First-principles data

pristine GaN (10-10) facet, C atom (in C4H10AlO; bonded to 3 H and Al) of reacted AlMe2(OiPr) (split into C4H10AlO (on Ga and N) and CH3 (on Ga)), at a coverage of 1.01/nm² by r²SCAN ΔSCF on r²SCAN+rVV10 geometries (remark: not checked against measurements; other products may be lower) => C 1s core-level shift (CLS) referenced to C coordinated by 3 H and Al in the free Al(CH3)2(OiPr) molecule -0.81 eV, initial-state part of the C 1s shift (relative to C bonded to 3 H and Al in gaseous AlMe2(OiPr)) 0.50 eV, core-hole screening (final-state) term of the C 1s binding energy shift w.r.t. C with 3 H and one Al neighbors in gas-phase DMAI -1.31 eV
clean Mo(110) surface, C atom (bonded to 3 H and N; one of 4 alike) of intact adsorbed W(NtBu)2(NMe2)2, at a coverage of 0.65/nm² by PBEsol ΔSCF on r²SCAN+rVV10 geometries (remark: not checked against measurements; partly dissociated, with a bond stretched by over 18%; at best metastable, as a reacted form is lower) => core-level C 1s binding-energy shift (relative to C bonded to 3 H and N in gaseous W(NtBu)2(NMe2)2, after adding the adsorbate-free surface's work function) -0.89 eV
bare W(110), C atom (in CH2; bonded to 2 H, and to 3 W of the surface) of the adsorbed product of the step Me* → CH2* + H* (earlier: Me is adsorbed alone), coverage 0.88 per nm² by r²SCAN ΔSCF on r²SCAN+rVV10 geometries (remark: not checked against measurements; the product may have lower forms) => E_B(C 1s) + Φ(adsorbate-free surface) − E_B(C 1s of C bonded to 4 H in gas-phase CH4) -2.37 eV, initial-state C 1s binding energy shift (vs. C bound to 4 H in gaseous CH4, work function of the adsorbate-free surface added) 2.36 eV, final-state (FS) term of the C 1s CLS (ref. C bound to 4 H in CH4 gas, adsorbate-free surface WF added) -4.73 eV
clean Ir(111) surface, C atom (in C6H18N3Si; bonded to 3 H and N; C-N 1.45 Å) of reacted SiH(NMe2)3 (split into C6H18N3Si (on Ir) and H (on Ir)), at a coverage of 0.98/nm² by RPBE ΔSCF on r²SCAN+rVV10 geometries (remark: not checked against measurements; other products may be lower; the hole is probably overscreened in this small cell) => E_B(C 1s) + Φ(adsorbate-free surface) − E_B(C 1s, C bonded to 3 H and N in gas-phase SiH(NMe2)3) -0.01 eV
hydroxyl-covered wurtzite-type ZnO(0001) bearing 5.6 bridge-bonded OH groups per square nanometer, C atom (in C3H10NOSn; bonded to 3 H and N; one of 2 alike) of the adsorbed product of the step O-SnMe(NMe2)2* + H2O → O-SnMe(NMe2)(OH)* + HNMe2 (earlier: SnMe(NMe2)3 binds at O-H and loses NMe2 as HNMe2), at a coverage of 0.92/nm² by PBEsol ΔSCF on r²SCAN+rVV10 geometries (remark: not checked against measurements; the slab has an unscreened polarization field; the product may have lower forms) => core-level C 1s binding-energy shift (relative to C bonded to 3 H and N in gaseous SnMe(NMe2)3) -1.95 eV
α-cristobalite SiO2(101) slab with single (Q3) silanols at a coverage of 4.9 nm⁻², C atom (in C9H22O4V; bonded to H, O and 2 C; one of 3 alike) of the adsorbed product of the step O-H* + VO(OiPr)3 → O-V(OH)(OiPr)3*, at a coverage of 0.61/nm² by r²SCAN ΔSCF on r²SCAN+rVV10 geometries (remark: not checked against measurements; the product may have lower forms) => core-level C 1s binding-energy shift (relative to C bonded to H, O and 2 C in gaseous VO(OiPr)3) 0.02 eV, initial-state part of the C 1s shift (relative to C bonded to H, O and 2 C in gaseous VO(OiPr)3) 0.70 eV, final-state (screening) part of the C 1s shift (relative to C bonded to H, O and 2 C in gaseous VO(OiPr)3) -0.68 eV
bare AlN(10-10), C atom (in C4H12N2Sn; bonded to 3 H and N; C-N 1.44 Å; one of 2 alike) of reacted Sn(NMe2)4 (split into C4H12N2Sn (on Al and N), C2H6N (on Al and N) and C2H6N (on Al)), coverage 0.59 per nm² by HSE06 ΔSCF on r²SCAN+rVV10 geometries (remark: not checked against measurements; other products may be lower) => C 1s CLS w.r.t. C coordinated to 3 H and 1 N in a free Sn(NMe2)4 molecule -1.31 eV
clean monoclinic HfO2(-111) slab, C atom (in C2H6N; bonded to 3 H and N; one of 2 alike) of the adsorbed product of the step ZrCp(NMe2)3 → Zr(C5H5)(NMe2)2* + NMe2*, at a coverage of 0.76/nm² by HSE06 ΔSCF on r²SCAN+rVV10 geometries (remark: not checked against measurements; the product may have lower forms) => ΔE_B(C 1s) vs. gas-phase CpZr[N(CH3)2]3 (C bonded to 3 H and N) -0.50 eV